- SiO2 film on Si3N4, Si atom (bonded to 3 N at 1.82 to 1.93 Å; 5.5 Å from the defect's centre; 2.1 Å into the amorphous Si3N4 from the interface) at a Si dangling bond (backed by three N) with Al in place of the Si (charge -3; spin moment 1 μB; 2.1 Å into the amorphous Si3N4 from the interface) in a stack: HSE06 ΔSCF (remark: atoms' shifts narrowly missed their lab check; one small model of the interface; the mean of any spin-split line; the frozen core made Si's shifts 12% too large in test molecules) XPS binding-energy shift of Si 2p from the same atom's defect-free value -4.09 eV
- zinc-blende ZnSe (space group F-43m), Al on Zn's site next to interstitial H, charge 0, C3v symmetry, local vibrational mode: the 2nd highest of 3, a bend or wag of H across its bond to Al, 2-fold degenerate: PBEsol at r²SCAN's lattice harmonic vibrational frequency (64-site supercell, single k-point) 766 cm⁻¹
- amorphous mixed oxide of indium, gallium and zinc in the atomic proportions 5:1:6, O atom (of a hydroxyl; neighbours Zn at 2.01 Å (which has 4 O), In at 2.21 Å (6 O), In at 2.22 Å (6 O); H at 0.984 Å; 0.98 Å from the defect) at interstitial H (charge +1; as a hydroxyl; nearest metals Zn at 2.4 Å, Ga at 2.5 Å, In at 2.7 Å, In at 2.7 Å and In at 3.0 Å): r²SCAN with a full core hole (remark: such values missed their lab check; a learned potential made the glass; includes a lasting rearrangement of the glass) O K-edge absorption onset shift relative to the same atom without the defect 1.59 eV, centre-of-gravity shift of the O K-edge absorption spectrum with respect to the same atom in the defect-free cell 1.01 eV
- hydroxylated (001) face of monoclinic-phase ZrO2 bearing 7.5 bridging OH groups per square nanometer, N atom (in C6H16HfN2; bonded to 2 C and Hf, and to Zr of the surface) of the adsorbed product of the step O-H* + O-Hf(NEtMe)3* → (O)2Hf(NEtMe)2* + HNEtMe (earlier: Hf(NEtMe)4 binds at O-H and loses NEtMe as HNEtMe), adsorbate coverage of 0.93 per nm²: PBEsol ΔSCF on r²SCAN+rVV10 geometries (remark: its lab check passed, but had no case like this; the product may have lower forms) N 1s core ionization energy (relative to the vacuum level of the surface with no adsorbate, calibrated using one experimental peak) 402.81 eV
- initial complex formed between RhF6 and HCl in the gas phase before protolytic cleavage to RhClF5 and HF, spin quartet: ωB97X-D3(BJ) ΔS with respect to the free reactants at 298 K and 1 bar -97.5 J/(mol K), length of the additional F-Cl bond between the two reactants 2.15 Å, Mayer bond order of the additional F–Cl bond between the two reactants 0.45, Hirshfeld partial charge summed over the first reactant's atoms -0.43 e, net unpaired spin population on the atoms from the first reactant 2.47
- Mg3CdTe4 (space group P-43m), Mo on Mg's site, an ordered alloy: r²SCAN+rVV10 with HSE06 band edges (remark: a further charge may be stable) highest stable charge state 2 e, lowest stable net charge -1 e
- α-quartz SiO2 (space group P3221), B on Si's site next to S on O's site, charge +2, spin 1/2, about C1 symmetry, nucleus: O with 2 Si at 1.59 to 1.63 Å, 3.81 Å from the atom with the most spin: DD-PBE0 on HSE06 geometries isotropic hyperfine parameter a for ¹⁷O -2.86 MHz, anisotropic ¹⁷O hyperfine coupling constant b (A∥ = a + 2b) -0.62 MHz, electric quadrupole interaction constant eQV_zz/h of O-17 -5.69 MHz, Voronoi spin population of the atom 0.003 electrons
- Al–ligand bond scission on Al-terminated NiAl(100) (Al(CH3CH(CH2)CH3)Cl2* → AlCl2* + CH3CH(CH2)CH3*): optB88-vdW//rev-vdW-DF2 (remark: the same calculation in rev-vdW-DF2 missed its lab check; the barrier may be far too high, as the top wasn't joined to the reactant; no saddle, as the path falls straight to the products) barrier along the proposed path, relative to the adsorbed reactant 0.59 eV, maximum energy along the proposed reaction path, relative to the gas-phase reactant -2.23 eV
- diamond(111), with one H on each top C atom, after adsorbing 1.1 O per nm², lateral cell area of 0.88 nm²: r²SCAN+rVV10 mean Bader atomic charge of added O coordinated to 1 C and 1 H -1.12 e, mean O-C bond length for added O bonded to 1 C and 1 H 1.436 Å, O–H bond length averaged over added O with 1 C and 1 H neighbours 0.962 Å
- the reaction MoH2Cp2(g) + 5 SiH2I2(g) → MoSi2(s) + 2 cyclo[CH(SiI3)CHCHCHCH](g) + SiI4(g) + 6 H2(g): CCSD(T) with measured sublimation enthalpies and rev-vdW-DF2's formation energy of the solid 298 K reaction enthalpy -2.62 eV
- HfO2 film on the Si(001) substrate, O atom (bonded to 3 Hf at 1.95 to 2.78 Å; 2.6 Å from the defect's centre; 7.2 Å into the amorphous HfO2 from the interface) at an O vacancy (charge +2; 5.3 Å into the amorphous HfO2 from the interface) in a stack: HSE06 ΔSCF (remark: atoms' shifts narrowly missed their lab check; one small model of the interface; includes a wider rearrangement of the stack; atoms move off their sites; the defect has rebonded away from its first site; not converged with the cell's size) O 1s core-electron binding energy shift (ΔCEBE), zeroed at the interior average of the amorphous HfO2 film without the defect 0.01 eV
- aqueous cleavage of the Si-Si bond of SiH(OH)-Si on an edge of a ten-atom cage cut from silicon and capped with H, as on a (100) face (a cluster model of silicon) by acid hydrolysis with H3O⁺, direct reaction in 1 M etchant without forming an adduct, 3 extra explicit solvent waters: LC-ωPBE-D3(BJ)/SMD//B3LYP-D4 (remark: this method missed its lab check; in ωB97M-V/SMD it lies below a neighboring minimum, so is no barrier from that side; probably too high, as the hydronium must stay beside the bond) G_rel of the 2nd TS (2 H transfers, T = 25 °C, zero at isolated reactants) 137.7 kJ mol⁻¹
- layered hexagonal AlN co-doped with 12.5 cat% In and 12.5 cat% La, held flat, no applied stress, one SQS realization with cell contents Al36In6La6N48: r²SCAN+rVV10 (remark: not checked against measurements) E − Ewz 306.6 meV per formula unit
- RuTi (space group Pm-3m), Sb diffusing by the vacancy mechanism, Ru sublattice, paired with V_Ru, rich limits at the elemental references or the onset of spontaneous vacancy formation, other compounds not considered: r2SCAN (remark: this method missed its lab check; a structure wasn't relaxed in its final electronic state; an upper bound; diffusion in real samples may be far faster) diffusion activation energy at the equilibrium vacancy concentration under Ru-rich conditions 6.89 eV, diffusion activation energy at the equilibrium vacancy concentration under Ti-rich conditions 5.19 eV
- Ni3Sn4 (space group C2/m), Ni3Sn4-type structure, axes b < c < a, β = 105°, in shear on (100) along [010], other stresses relaxed: PBEsol (remark: not checked against measurements) engineering shear strain at peak shear stress 24.5 %
- gas-phase dissociative electron attachment e⁻ + WCl5(NMe3) → WCl4(NMe3) + Cl⁻: B2GP-PLYP-D3(BJ)//ωB97X-D3(BJ) (remark: not checked against measurements) thermochemical reaction threshold ΔE(0 K) -0.87 eV
- amorphous Ga-Zn-O with Ga:Zn = 2:1, O atom (bonded to 1 Ga and 2 Zn; 3.91 Å from the defect) at interstitial H (charge -1; as a hydroxyl; nearest metals Ga at 2.5 Å, Zn at 2.5 Å, Zn at 2.5 Å, Zn at 2.6 Å and Ga at 2.7 Å): r2SCAN (remark: not checked against measurements; a learned potential made the glass; metals trap two of the electrons; includes a lasting rearrangement of the glass; without the cell's charged background, about 0.2 eV higher per unit of positive charge; with the core hole its sign may differ) O 1s BE shift (initial state only) vs. mean O BE of the defect-free film -0.42 eV, initial-state O 1s core-level binding energy shift relative to the same atom in the defect-free structure -0.02 eV
- amorphous In-Ga oxide (In:Ga = 1:1), O atom (bonded to 1 In and 2 Ga; 3.19 Å from the defect) at an O vacancy holding two H (charge +2; as one H on metal and a hydroxyl; the missing O was bonded to 2 In and 2 Ga; nearest metals Ga at 2.0 Å, In at 2.3 Å, Ga at 2.3 Å, In at 3.0 Å and In at 3.3 Å): r2SCAN (remark: not checked against measurements; a learned potential made the glass; without the cell's charged background, about 0.2 eV higher per unit of positive charge; with the core hole its sign may differ) O 1s BE shift (initial state only) vs. mean O BE of the defect-free film 0.57 eV, initial-state O 1s core-level binding energy shift relative to the same atom in the defect-free structure 0.49 eV
- cleavage of one I atom from adsorbed SiBr2I to form SiBr2* and I* on the Sc/Si termination of ScSi(010) (axes chosen so that c < a < b): r²SCAN+rVV10//rev-vdW-DF2 (remark: not checked against measurements) reaction energy with each species adsorbed separately -1.40 eV
- monoclinic HfO2 (space group P21/c), Sr(Hf)–V(O), charge +1, spin 1/2, on the O site with 3 Hf at a mean 2.08 Å, about C1 symmetry, nucleus: Hf with 7 O at 2.05 to 2.19 Å, 2.06 Å from the atom with the most spin: PBEsol on HSE06 geometries (remark: this charge is never the stable one) Voronoi spin population of the atom -0.015 electrons
- bilayer of a-Al2O3 on top of a-InGaZnO4, Zn atom (bonded to 4 O at 1.94 to 2.05 Å; 2.9 Å from the defect's centre; 0.3 Å into the amorphous InGaZnO4 from the interface) at C on O's site with added H (charge +7; 2.8 Å into the amorphous InGaZnO4 from the interface) in a stack: HSE06 ΔSCF (remark: atoms' shifts narrowly missed their lab check; one small model of the interface; includes a wider rearrangement of the stack; an unsure alignment; atoms move off their sites) XPS binding-energy shift of Zn 2p from the same atom's defect-free value 2.46 eV
- the gas-phase dissociative ionization e⁻ + Cr(CO)4(NMe3) → Cr(CO)3(NMe3)⁺ + CO + 2 e⁻: r²SCAN-D4//ωB97X-D3(BJ) (remark: not checked against measurements; a ground state's spin is unsure) thermochemical reaction threshold ΔE(0 K) 8.43 eV
- HfF4 surface with (-111) orientation, reaction Hf(OCH3)4* → Hf vacancy + Hf(OCH3)4(g) at a top Hf atom (originally bonded to 6 F), lateral cell area of 1.78 nm²: rev-vdW-DF2//r²SCAN+rVV10 (remark: not checked against measurements; a state may be metastable) energy to desorb the etch product 3.17 eV
- wurtzite GaN (space group P63mc), Li on Ga's site next to S on N's site, charge 0, spin 1/2, about Cs symmetry, nucleus: Ga with 4 N at 1.94 to 1.95 Å, 3.52 Å from the atom with the most spin: r²SCAN on HSE06 geometries (remark: the isotropic part lacks core polarization; in a test radical the isotropic part was over 25% off the all-electron value) ⁶⁹Ga isotropic hyperfine coupling -13.4 MHz, axial hyperfine coupling constant b of ⁶⁹Ga (with A∥ = a + 2b) 0.53 MHz